First-principles data

compound  symmetry  system  method  formation energy with the Fermi level at midgap [eV]
YP5O14  C2/c  interstitial H, in the growth that favours it most  r2SCAN with HSE06 band edges  1.56
Sr3Ga2P4  C2/c  Nd on Sr's site, site 4e at 0 0.1 0.25, in the growth that favours it most  r2SCAN with HSE06 band edges  0.71
PdSeO3  C2/m  Fe on Pd's site, in equilibrium with the phases into which the crystal would decompose  r2SCAN+rVV10 with HSE06 band edges  1.27
CoNbO4  C2/m  N on O's site, site 4i at 0.26 0 0.64, in equilibrium with the phases into which the crystal would decompose  r2SCAN with HSE06 band edges  3.84
Lu2Ge2O7  P-1  interstitial H, in the growth that favours it most  r2SCAN with HSE06 band edges  0.43
orthorhombic ZrS3  Cmcm, #63  chlorine substituting for sulfur (Cl_{S}), 4c site (0, 0.72, 0.25), most favorable growth conditions for this defect  r2SCAN+rVV10 with HSE06 band edges  0.51
orthorhombic SrAg2SiS4  I222, #23  fluorine substituting for sulfur (F_{S}), under the most favorable growth conditions for the defect  r2SCAN with HSE06 band edges  1.72
monoclinic CsOH·3H2O  P21/c, #14  barium substituting for cesium (Ba_{Cs}), under the most favorable growth conditions for the defect  r2SCAN+rVV10 with HSE06 band edges  0.86